Calculated properties

α-cristobalite SiO2(101) with 4.9 single silanols per nm², band of the Hf-N stretch of N bonded to two C and Hf (mixed with the skeletal bend at N bonded to two C and Hf; the lower in wavenumber of 2 such; one mode per cell) at the reacting site after the step Al-O-H* + Hf(NMe2)4 → Al-O-Hf(NMe2)3* + HNMe2 (earlier: AlMe3 monomer binds at O-H and loses Me as CH4, then H2O replaces the grafted group's Me with OH, releasing CH4 (twice)), 1.6 nm² cell by r²SCAN+rVV10 (remark: not checked against measurements; the product may have lower forms) → IR intensity per cell from the dynamic dipole normal to the surface 11 km/mol